[DD-RSH-CAM] Ti₂P₂O₉ (P2₁/c, #14), ε_[010] = -1.6%, uniaxial: theoretical VBM–CBM gap = 7.46 eV
[PET-OMat-S (machine-learned potential)] Mg₂Zn₅Se₂Te₅ (R3m, #160): formation energy = -0.66 eV per atom
[r2SCAN meta-GGA] Cd4HgZnTe6 (P3m1): elastic constant C33 = 76.95 GPa, elastic constant C44 = 12.47 GPa, Voigt-Reuss-Hill Poisson ratio ν_VRH = 0.340, vL (polycrystal) = 3.188 km/s, transverse wave speed cT in a polycrystalline solid = 1.571 km/s, Debye temperature ΘD from the average sound velocity = 162.2 K
[r2SCAN meta-GGA] ordered Sc₀.₇₅In₀.₂₅N (C2/c, #15), (001) biaxial strain, ε = +3% (remark: doubtful): elastic strain energy = 28.59 meV/atom
[TM] RbCdBiBr6 (P312): conduction-band effective mass = 0.96 m0
[DFT (PBEsol)] Pd₂Co₃Ni₂ (R3m, #160), (11-20) biaxial strain, ε = -2%: electronic DOS in a window of about ±0.2 eV centered on the Fermi energy = 1.180 states/eV per atom, spin polarisation of the electronic states near the Fermi level = -72.18 %, maximum local spin moment = 1.821 Bohr magnetons, elastic strain energy = 12.39 meV/atom, average in-plane stress (σxx + σyy)/2 (tensile > 0) = -8.520 GPa
[HSE12s] ordered Ba₀.₅Ca₁.₅Rh₃Cu (R3m, #160): electronic DOS in a window of about ±0.4 eV centered on the Fermi energy = 0.595 states/eV per atom
[PBEsol+DMFT] Sc₃FeO₆ (Cmc2₁, #36) (remark: not the ground state): maximum long-time d-shell magnetic moment in the paramagnetic phase = 4.626 Bohr magnetons, largest unscreened (instantaneous) d-shell local moment = 4.662 Bohr magnetons